Computed values

Task: estimate the DFT (PBEsol) result for Zr$_{3}$TiSe$_{8}$ in Pmm2, No. 25 (remark: doubtful: the gap is so narrow that the bands may be inverted).
Answer: m$_{e}$* 1.16 mₑ

Q: What does DFT-LDA give for a 2D form of V$_{3}$GeSe$_{8}$ (in-plane strain: +1.2%, biaxial)?
A: The magnetic moment is 0.00 Bohr magnetons per atom.

Task: estimate the PET-OMat-S (machine-learned potential) result for Hf$_{2}$VWMn$_{4}$ in R$\bar{3}$m, No. 166.
Answer: Hill-averaged shear modulus G$_{H}$ 75.70 GPa, Hill Young's modulus E$_{H}$ 200.7 GPa, second-order elastic constant C$_{11}$ 287.4 GPa, second-order elastic constant C$_{12}$ 131.9 GPa, second-order elastic constant C$_{13}$ 155.6 GPa and second-order elastic constant C$_{33}$ 267.3 GPa

Q: What does DFT (PBE) give for ZrAgZnC$_{2}$ in I$\bar{4}$m2, No. 119?
A: The mean density of states in a window of roughly ±0.2 eV centred on E$_{F}$ is 0.436 states/eV per atom, the second-order elastic constant C$_{11}$ is 129.8 GPa, the second-order elastic constant C$_{12}$ is 100.9 GPa, the second-order elastic constant C$_{13}$ is 55.37 GPa, the second-order elastic constant C$_{33}$ is 150.3 GPa and the second-order elastic constant C$_{44}$ is -1.13 GPa.

Q: What does DFT (PBE) give for CoZrP2 in P4/nmm (+1% uniaxial strain along [001])?
A: The a is 3.587 Å, the c-axis lattice parameter is 9.002 Å, the ρ is 6.082 g/cm^3, the average nearest-neighbor distance is 2.442 Å, the minimum first-shell distance around P is 2.241 Å and the distance from P to its farthest first-shell neighbor is 2.749 Å.

Q: What does EAM (force field) give for Fe$_{2}$Mo in P6$_{3}$/mmc, No. 194 (uniaxial strain ε = -1% along [11$\bar{2}$0])?
A: The strain energy per atom is 1.041 meV/atom and the applied uniaxial stress (σ > 0 for tension) is -2.544 GPa.

Q: What does DFT (PBEsol) give for La$_{2}$AlNiO$_{6}$ in P4/mmm, No. 123 (-0.5% (001) biaxial strain)?
A: The volume per atom is 10.8 Å^3/atom.

Q: What does DFT (PBE) give for Lu$_{4}$PN$_{3}$ in Pm$\bar{3}$m, No. 221 (remark: doubtful)?
A: The volume per atom is 15.5 Å^3/atom.

Task: estimate the DFT-LDA result for Na$_{2}$H$_{2}$OSe in Pm, No. 6 (at p = 12 GPa) (remark: doubtful).
Answer: m$_{e}$* 0.30 mₑ

Q: What does r2SCAN meta-GGA give for TaNbN2 in P-6?
A: The mean density of states in a window of roughly ±0.4 eV centred on E$_{F}$ is 0.120 states/eV per atom.

Task: estimate the PET-OMat-S (machine-learned potential) result for calcium dicarbide-II in C2/c, No. 15.
Answer: heat of formation -0.08 eV/atom
Experimentally, CaC2 (C11, I4/mmm) has a formation enthalpy of -59.8 kJ/mol (298 K).

Task: estimate the r2SCAN+SOC result for Al$_{2}$PSb in R3m, No. 160 (at p = 4 GPa).
Answer: calculated bandgap energy 0.45 eV

Q: What does PBE+D3(BJ) give for β-GaSe in P63/mmc (+2.4% biaxial strain in the (0001) plane)?
A: The a is 3.868 Å, the c-axis lattice parameter is 15.74 Å, the ρ is 4.841 g/cm^3, the average nearest-neighbor distance is 2.481 Å, the minimum first-shell distance around Ga is 2.455 Å and the distance from Ga to its farthest first-shell neighbor is 2.508 Å.
In experiments on unstrained GaSe (hexagonal, P63/mmc), the density is 5.03 g/cm³. In experiments on unstrained GaSe (β (GaS type), P63/mmc), a = 3.755 Å (β assignment uncertain).

Q: What does DFT-LDA give for CsBaBr$_{3}$ in Pnma, No. 62?
A: The m$_{e}$* is 0.33 mₑ.

Q: What does r2SCAN meta-GGA give for MnPtPdNi$_{5}$ in Pmmm, No. 47?
A: The calculated bandgap energy is 0.00 eV.

Task: estimate the DFT (PBEsol) result for Sc3Al2N5 in R-3m.
Answer: a 3.060 Å, c-axis lattice parameter 37.16 Å, ρ 4.279 g/cm^3, average nearest-neighbor distance 2.138 Å, minimum first-shell distance around Al 2.095 Å and distance from Al to its farthest first-shell neighbor 2.096 Å

Q: What does DFT-LDA give for Ge$_{5}$S$_{4}$Se in Immm, No. 71?
A: The heat of formation is -0.31 eV/atom.

Task: estimate the DFT (PBE) result for AuAlPI in R3m (remark: doubtful: it includes the strain energy of another functional's geometry).
Answer: heat of formation -0.12 eV/atom

Q: What does DFT (PBE) give for TiVGeSi3 in C2?
A: The volume per atom is 13.9 Å^3/atom.

Q: What does DFT-LDA give for In$_{4}$Se$_{3}$S in P3m1, No. 156 (remark: doubtful: the gap is so narrow that the bands may be inverted)?
A: The directionally averaged hole effective mass (harmonic mean) is 0.110 mₑ.

Q: What does rigid-ion Morse (force field) give for GeSi$_{3}$O$_{8}$ in P2/m, No. 10 (-2% (010) biaxial strain)?
A: The volume per atom is 8.4 Å^3/atom.

Task: estimate the HSE06@PBE result for MgHgSeTe in R3m, No. 160 (uniaxial [1$\bar{1}$00] strain of -4.5%, laterally clamped).
Answer: calculated direct band gap 0.921 eV

Task: estimate the DFT-LDA result for corundum-type diindium trioxide (remark: doubtful: it includes the strain energy of another functional's geometry).
Answer: total energy with respect to the Ia$\bar{3}$ structure 23.38 meV/atom

Q: What does PBE+D3(BJ) give for MgSn$_{3}$O$_{4}$ in Cm, No. 8 (uniaxial strain ε = +1.2% along [001])?
A: The lowest optical phonon frequency at Γ (imaginary shown as negative) is 27.18 cm^-1.

Task: estimate the DFT-LDA result for Ag$_{5}$NiSn$_{2}$ in Pmm2, No. 25 (uniaxial strain ε = +2% along [100]).
Answer: distance from Ni to its farthest first-shell neighbor 2.918 Å and average lateral strain -0.742 %

Q: What does CHGNet 0.3.0 (machine-learned potential) give for LaScHf2O7 in C2?
A: The volume per atom is 16.4 Å^3/atom.

Task: estimate the DFT (PBEsol) result for a sheet of W2Mo2Se3STe4 (remark: doubtful).
Answer: ionization potential (IP) 5.56 eV

Task: estimate the DFT (PBEsol) result for AuAg$_{12}$In$_{3}$ in Pmmm, No. 47 (uniaxial strain ε = +0.8% along [010]).
Answer: volume per atom 17.5 Å^3/atom

Task: estimate the DFT (PBE) result for ZrSiC2 in P3m1 (remark: doubtful: it includes the strain energy of another functional's geometry).
Answer: heat of formation -0.06 eV/atom

Task: estimate the rSCAN result for InAgSi$_{2}$O$_{6}$ in I$\bar{4}$2m, No. 121 (remark: doubtful: it includes the strain energy of another functional's geometry).
Answer: heat of formation -1.94 eV/atom

Task: estimate the PBE+U result for K$_{2}$Ni$_{2}$Ge$_{2}$O$_{7}$ in P$\bar{3}$1m, No. 162.
Answer: magnetic moment 0.00 Bohr magnetons per atom

Task: estimate the DFT (PBE) result for In$_{2}$PSb in R3m, No. 160 (-2% (0001) biaxial strain).
Answer: a 4.361 Å, c-axis lattice parameter 22.16 Å, ρ 5.220 g/cm^3, average nearest-neighbor distance 2.640 Å, minimum first-shell distance around Sb 2.772 Å and distance from Sb to its farthest first-shell neighbor 2.862 Å